compound  symmetry  system  method  result
O2 Zr1  P4<sub>2</sub>/nmc  -3.6% biaxial strain in the (110) plane, other dimensions held  DFT (PBE)  mean distance to the nearest neighbour 2.075 Å; shortest distance from O to its first shell of neighbours 2.075 Å; longest distance from O to its first shell of neighbours 2.075 Å
S4 Sn1 V1  -  ultrathin sheet, -2% biaxial strain in its plane  DFT (PBEsol)  mean distance to the nearest neighbour 2.383 Å; height between the outermost atoms 2.933 Å; shortest distance from V to its first shell of neighbours 2.343 Å; longest distance from V to its first shell of neighbours 2.368 Å
As1 Ni1  P6<sub>3</sub>/mmc  on the lattice of MnAs  DFT (PBE)  mean distance to the nearest neighbour 2.524 Å; mean distance from the Ni site to its 8 nearest neighbours 2.581 Å
Mo1 S3 Se1 W1  Cm  +1.5% biaxial strain in the (100) plane, other dimensions held  r2SCAN+D3(BJ)  mean distance to the nearest neighbour 2.433 Å; shortest distance from W to its first shell of neighbours 2.408 Å; longest distance from W to its first shell of neighbours 2.534 Å
Hf1 S2 Se2 V1  -  ultrathin sheet, +2% uniaxial strain along a shortest lattice vector, other dimensions held  DFT (PBEsol)  mean distance to the nearest neighbour 2.453 Å; height between the outermost atoms 3.067 Å; shortest distance from Hf to its first shell of neighbours 2.485 Å; longest distance from Hf to its first shell of neighbours 2.664 Å
Bi1 Sb1 Se3  -  ultrathin sheet, -1% biaxial strain in its plane  DFT (PBEsol)  mean distance to the nearest neighbour 2.835 Å; height between the outermost atoms 6.989 Å; shortest distance from Se to its first shell of neighbours 2.779 Å; longest distance from Se to its first shell of neighbours 3.040 Å
Se1 Zn1  I-4m2  on the lattice of MnSe  DFT (PBE)  mean distance to the nearest neighbour 2.514 Å; mean distance from the Zn site to its 4 nearest neighbours 2.514 Å
ZrV2IrSi4  Pm  on the lattice of ZrTa2IrSi4  DFT (PBEsol)  mean distance to the nearest neighbour 2.513 Å; mean distance from the V site to its first shell of neighbours 2.871 Å
In1 O3 Sc1  R-3  +1% biaxial strain in the (0001) plane, other dimensions held  DFT (PBEsol)  mean distance to the nearest neighbour 2.085 Å; shortest distance from In to its first shell of neighbours 2.195 Å; longest distance from In to its first shell of neighbours 2.203 Å
Al2 As1 Bi1  R3m  on the lattice of Al2AsSb  DFT (PBEsol)  mean distance to the nearest neighbour 2.501 Å; mean distance from the Bi site to its 4 nearest neighbours 2.645 Å
stishovite (SiO2)  P42/mnm  +2.25% shear strain between [110] and [001]  DFT (PBEsol)  mean distance to the nearest neighbour 1.760 Å; shortest distance from Si to its first shell of neighbours 1.752 Å; longest distance from Si to its first shell of neighbours 1.814 Å
PbTiO3  Pm-3m  on the lattice of PbSnO3  DFT (PBEsol)  mean distance to the nearest neighbour 2.208 Å; mean distance from the Ti site to its 6 nearest neighbours 2.039 Å
WSSe  -  sheet, -0.75% biaxial strain in its plane  DFT (PBEsol)  mean distance to the nearest neighbour 2.438 Å; height between the outermost atoms 3.262 Å; shortest distance from S to its first shell of neighbours 2.400 Å; longest distance from S to its first shell of neighbours 2.400 Å
Bi1 O6 Ru1 Sc2  R3  +1.5% biaxial strain in the (0001) plane, other dimensions held  DFT (PBE)  mean distance to the nearest neighbour 2.098 Å; shortest distance from Sc to its first shell of neighbours 2.078 Å; longest distance from Sc to its first shell of neighbours 2.288 Å
Cd1 Pb1 Te2  R-3m  +1% biaxial strain in the (0001) plane, other dimensions held  DFT (PBE)  mean distance to the nearest neighbour 3.143 Å; shortest distance from Pb to its first shell of neighbours 3.279 Å; longest distance from Pb to its first shell of neighbours 3.279 Å
Au1 Ge1 Lu1  P6<sub>3</sub>mc  on the lattice of ScAuGe  DFT (PBEsol)  mean distance to the nearest neighbour 2.656 Å; mean distance from the Lu site to its 14 nearest neighbours 3.074 Å
O3 Ru1 Sr1  Pm-3m  on the lattice of SrHfO3  DFT (PBE)  mean distance to the nearest neighbour 2.241 Å; mean distance from the Ru site to its 6 nearest neighbours 2.069 Å
In1 Li1 Sb2 Sr2  Pmn2<sub>1</sub>  +2.25% shear strain between [010] and [001]  DFT (PBE)  mean distance to the nearest neighbour 3.074 Å; shortest distance from Li to its first shell of neighbours 2.819 Å; longest distance from Li to its first shell of neighbours 2.893 Å
Bi1 Th1  Pm-3m  on the lattice of ThSb  DFT (r2SCAN)  mean distance to the nearest neighbour 3.347 Å; mean distance from the Bi site to its 8 nearest neighbours 3.347 Å
C1 Mo3 N3 Ti1  P3m1  +2.25% shear strain between [1-100] and [0001]  DFT (r2SCAN)  mean distance to the nearest neighbour 2.144 Å; shortest distance from Mo to its first shell of neighbours 2.127 Å; longest distance from Mo to its first shell of neighbours 2.266 Å
Pb3 Si5  Pmm2  on the lattice of Sn3Si5  DFT (PBEsol)  mean distance to the nearest neighbour 2.446 Å; mean distance from the Pb site to its 4 nearest neighbours 2.679 Å
Cd1 Mg1 O4 Zn2  P3m1  -2.25% biaxial strain in the (0001) plane, other dimensions held  DFT (PBEsol)  mean distance to the nearest neighbour 1.964 Å; shortest distance from Mg to its first shell of neighbours 1.944 Å; longest distance from Mg to its first shell of neighbours 1.958 Å
S1 Se1 Sn4 Te2  Pm  on the lattice of Cd4SSeTe2  rev-vdW-DF2  mean distance to the nearest neighbour 2.813 Å; mean distance from the Sn site to its first shell of neighbours 2.940 Å
F1 In1 O1  Fddd  +4.5% shear strain between [100] and [010]  DFT (PBEsol)  mean distance to the nearest neighbour 2.139 Å; shortest distance from F to its first shell of neighbours 2.126 Å; longest distance from F to its first shell of neighbours 2.150 Å